DFT results

Formula & Space group & Case & Method & Remark & Result \\
\hline
w-AlN & - & Be-Hf pair (Be(Al)–Hf(Al)), charge state 0 & DFT (r2SCAN) & - & Bader atomic charge at a single Al site (distance to defect centre: 3.7 Å) 2.39 e; avg. Bader charge (2 Al sites, 4.0 Å from defect center) 2.40 e; avg. Bader charge (2 Al sites, 4.3 Å from defect center) 2.40 e \\
Ti(OiPr)4 adsorbed on bare MgO(100) & - & molecular adsorption, coverage 0.57 nm⁻² & r²SCAN+rVV10 & not checked against measurements & adsorption energy (negative if bound) -2.56 eV \\
ordered Hf0.5Zr0.5O2 & Pc & Ge substitutional on Hf, net spin moment: 1 μB for charge -1, 0 μB for charge -2 & DFT (r2SCAN) & one charge is never the lowest (negative U); the host also self-traps holes; such barriers missed their lab check, and real ones can be far lower & Eb,p (classical, CC diagram, q = -2 before capture) 0.84 eV; Marcus-theory energy barrier to hole capture, initial charge -2 0.67 eV \\
baddeleyite-type HfO2 & - & H-O pair (H(i)–O(i)), net magnetization 0 μB (q = +1), 1 μB (q = 0), metastable geometry for q = 0 & DD-r²SCAN & a lower electronic state was found; one charge is never the lowest (negative U); the host also self-traps holes; such barriers missed their lab check, and real ones can be far lower & Eb,p (classical, CC diagram, q = 0 before capture) 0.00 eV \\
a-InGaZnO (In:Ga:Zn = 1:2:1) & - & Zn atom (neighbours O at 1.85, 1.88, 2.13 and 2.25 Å; nearest metal Ga at 3.03 Å; 2.21 Å from the defect) at an O vacancy (charge +2; the missing O was bonded to 2 Ga and 2 Zn; nearest metals Ga at 2.1 Å, Zn at 2.2 Å, Zn at 2.5 Å, Ga at 2.6 Å and Ga at 3.4 Å) & HSE06 ΔSCF on r²SCAN geometries & not checked against measurements; a learned potential made the glass; without the cell's charged background, about 0.2 eV higher per unit of positive charge & Zn 2p chemical shift in binding energy, referenced to the average of all Zn sites in the defect-free film 0.66 eV \\
α-quartz SiO2 & P3221 & C on Si's site next to S on O's site, charge +1, spin 1/2, about C1 symmetry, nucleus: O with 2 Si at 1.61 Å, 3.29 Å from the atom with the most spin & hybrid DFT (HSE06) & - & ¹⁷O hyperfine coupling (Axx + Ayy + Azz)/3 -6.75 MHz; anisotropic ¹⁷O hyperfine coupling constant b (A∥ = a + 2b) -1.79 MHz; nuclear quadrupole coupling constant of ¹⁷O -5.29 MHz; asymmetry parameter η 0.25; Voronoi spin population of the atom 0.016 electrons; l = 0 projected spin population in the atom's PAW sphere 0.001 electrons \\
NH3 adsorbed on Ru(0001) precovered with 1.3 hfac per nm² & - & 1.59 nm² cell, hfac: hexafluoroacetylacetonate & RPBE//rev-vdW-DF2 & the same calculation in rev-vdW-DF2 missed its lab check on clean surfaces; the clean surface's cell may differ in width & adsorption energy penalty vs. the clean surface (positive = weaker binding) -0.29 eV \\
a Ga vacancy near the interface of Si3N4 on the polar faces of Al0.25Ga0.75N & - & 0.7 Å into the Al0.25Ga0.75N from interface 1, the metal face, (0001), of Al0.25Ga0.75N against Si3N4, at a site bonded to 4 N, Fermi level at the VBM of Al0.25Ga0.75N, against α-Ga & hybrid DFT (HSE06) & one site in one model; includes a wider rearrangement of the stack; a hybrid's energy for a metal is a doubtful reference; not checked against measurements & E_form(q = +2) 4.21 eV; E_form(q = +1) 4.94 eV \\
zinc-blende AlAs & F-43m & In(i) migration, path: the lowest for long-range travel, charge +1 & hybrid DFT (HSE06) & a rival form or path lies close; not checked against measurements & minimum eigenvalue of ΔPij = Pij(saddle) − ⟨Pij(ground state)⟩, averaged over orientations, P being the elastic dipole tensor (positive for expansion) -4.2 eV; middle eigenvalue of ΔP = P_saddle − ⟨P_ground state⟩, with ⟨ ⟩ the average over orientations (positive for lattice expansion) -3.0 eV; largest principal value of the saddle-point elastic dipole tensor relative to the orientationally averaged ground-state dipole tensor (positive for lattice expansion) 4.8 eV \\
Mn-for-Sc substitution at the Σ3 (112)[1-10] STGB of L1₂-ordered Al3Sc & - & 0.61 solutes per nm² of boundary & PBEsol + Landauer transport & the same calculation in r2SCAN missed its lab check on pure metals' clean boundaries; what a magnetic solute adds depends strongly on the functional; may not be converged & ΔRA relative to the clean boundary 0.1 fΩ m²; specific resistance 1.84 fΩ m²; ⟨R⟩, average electron reflection probability 50.9 %; conductance per area from the Landauer formula 0.2769 ×10¹⁵ S/m² \\
gas-phase protolytic ligand exchange between HfCl4 and (CH3)3CNH2 forming Hf((CH3)3CNH)Cl3 and HCl & - & - & transition-state theory with Eckart tunneling on r²SCAN-D4//ωB97X-D3(BJ) & the same calculation in ωB97M-V missed its lab check on rates & log10 of the bimolecular rate constant in cm³/(molecule·s) at 100 °C (high-pressure limit) -22.2; log10 of the bimolecular rate constant in cm³/(molecule·s) at 200 °C (high-pressure limit) -20.6; log10 of the bimolecular rate constant in cm³/(molecule·s) at 300 °C (high-pressure limit) -19.6; log10 of the bimolecular rate constant in cm³/(molecule·s) at 400 °C (high-pressure limit) -18.8 \\
the reaction WO2Cl2* + Si* → WO2Cl* + SiCl* on Si-terminated tetragonal WSi2(112) precovered with 12.9 O per nm² & - & 1.24 nm² cell & rev-vdW-DF2 & this method puts whole depositions too far uphill; the surface itself rearranges; an adsorbed state may be short-lived; it may split as it lands; the layer rearranges into a higher form than its reference, and a lower one may exist; may include a further rebuilding of the surface & reaction energy with each species adsorbed separately -0.73 eV \\
a-InGaZnO (In:Ga:Zn = 1:1:2) & - & O atom (bonded to 1 In, 1 Ga and 1 Zn; 3.13 Å from the defect) at an O vacancy holding one H (charge +1; as H on metal; the missing O was bonded to 1 Ga and 2 Zn; nearest metals Ga at 1.9 Å, Zn at 1.9 Å, Zn at 2.5 Å, Ga at 3.3 Å and Zn at 3.4 Å) & LAK on r²SCAN geometries & such values missed their lab check; a learned potential made the glass & NQCC C_Q for ¹⁷O 5.01 MHz \\
diamond cubic Si & Fd-3m & B-Se pair (B(Si)–Se(Si)), ground-state structure at each charge state q & DFT (r2SCAN) & - & (+1/0) charge transition level above the VBM 0.52 eV; rate of change with pressure of ET − EV for the (+1/0) level -5 meV/GPa; ∂(E_CBM − ε(+1/0))/∂P -13 meV/GPa \\
clean Ta-terminated θ-TaN(0001) & - & ordered monolayer of the carboxylic acid C13H26O2 (R-COOH → RCOO* + ½ H2, R = dodecyl), 1-molecule cell, 4.48 molecules/nm² & rev-vdW-DF2 & not checked against measurements & bare-surface work function Φ0 5.32 eV \\
non-crystalline GeS2 & - & reaction S-S + CH3OH → S-OCH3 + H-S of one molecule with one S-S bond, at one 2.06 Å bond picked for a low product, with the attacked S bonded to 1 S and 1 Ge, and the leaving S to 1 S and 1 Ge at an angle of 95° to the bond & r²SCAN on r²SCAN+rVV10 geometries & not checked against measurements; a learned potential made the glass & energy of the molecular precursor state relative to the gas-phase molecule plus the empty glass -0.07 eV \\
cubic GaSb & F-43m & substitutional B on the Ga site at the Ga-core 90° Shockley partial, Burgers vector 1/6⟨112⟩, line along ⟨110⟩, glide plane (111), core structure: glide set, with the double-period reconstruction, one defect per 17.3 Å of line & DFT (r2SCAN) & - & shortest bond length of B at the dislocation core in the 0 charge state 2.31 Å; q_Löwdin(B) at the dislocation core, defect charge q = 0 -0.64 e; core-centre distance of the minimum-energy site, charge 0 4.5 Å; excess Voronoi cell volume in the defect-free core at its preferred segregation site (charge state 0) -5.5 % \\
amorphous InGaZnO4 (cooled at 270 K/ps) & - & O atom (neighbours Zn at 1.97 Å (which has 4 O), In at 2.18 Å (6 O), In at 2.21 Å (5 O), In at 2.27 Å (4 O); 2.56 Å from the defect) at an O vacancy with one H 3.7 Å away (charge 0; as H on metal; the missing O was bonded to 2 In and 1 Ga; the metals nearest to the vacant site are In at 2.0 Å, Zn at 2.2 Å, Zn at 2.6 Å, Zn at 2.7 Å and Ga at 2.9 Å) & HSE06 on r²SCAN geometries & a learned potential made the glass; it may ionize in a larger cell & site-projected s spin magnetisation (PAW sphere) 0.016 electrons; α minus β p-electron population in the atom's PAW sphere 0.071 electrons \\
rutile TiO2 & - & Mg-vacancy pair (Mg(Ti)–V(O)), charge -1, spin 1/2, about C1 symmetry, nucleus: Ti with 6 O at 1.92 to 2.00 Å, 3.58 Å from the atom with the most spin, mean of 2 alike & hybrid DFT (HSE06) & hardly checked against measurements for such a metal; the orbital term is left out, and may be large & dipolar hyperfine constant T for ⁴⁷Ti (A∥ = a_iso + 2T) -0.38 MHz \\
bare ZnS(110) (zinc-blende phase) & - & etch step *Zn + *SH + HCl(g) → *Zn-Cl + H2S(g) (HCl turning SH into H2S; once the site has reacted with 1 HCl), 1.22 nm² surface cell & ωB97M-V//r²SCAN+rVV10 & not checked against measurements; the product is barely a minimum & final-state energy before desorption, relative to the separated reactants 0.22 eV \\
wurtzite GaN & P63mc & P on N's site next to interstitial F, net spin 0 μB at charge +3 and 1 μB at charge +2, in a metastable form at charge +2 & HISS & it has rearranged away from the named sites; one charge is never the lowest (negative U) & mass-weighted lattice relaxation ΔQ between the +3 and +2 charge states 4.03 amu^½ Å; maximum atomic displacement between charge states +3 and +2 0.26 Å \\
alpha-Al2O3 & R-3c & La-vacancy pair (La(Al)–V(O)), charge -1, spin 1/2, about C1 symmetry, nucleus: O with 4 Al at 1.86 to 2.06 Å, 2.9 Å from the atom with the most spin & r²SCAN on HSE06 geometries & in a test radical the isotropic part was over 25% off the all-electron value & ¹⁷O hyperfine coupling (Axx + Ayy + Azz)/3 -27.8 MHz; anisotropic ¹⁷O hyperfine coupling constant b (A∥ = a + 2b) -3.08 MHz \\
interstitial Mo atom in normal-density a-SiO2 generated by bond switching & - & EF = (E_VBM + E_CBM)/2 & HSE06 on r²SCAN geometries & not checked against measurements; the glass is a bond-switching model & energetically favored charge state 1 e \\
Si–H bond breaking in the silicon cluster model SiH(SiH3)2–H by the OH⁻ anion and N(CH3)4⁺ cation in aqueous solution & - & associative mechanism, 3 additional explicit waters, preformed etchant complex at 1 mol/L & ωB97M-V/C-PCM//B3LYP-D4 & this method missed its lab check; the change with temperature is unreliable; rough, as its top isn't a saddle & decadic logarithm of the Eyring–Polanyi rate per bond in s⁻¹ at 80 °C with the pre-formed etchant complex at 1 mol dm⁻³ 2.1 \\